Compound & System & Functional & D(E) averaged from about 0.4 eV below to about 0.4 eV above EF [states/eV per atom] \\
\hline
famatinite (Cu3SbS4) & platinum substituting for copper (site 1 of 2), 1 out of 12 & SCAN & 0.359 \\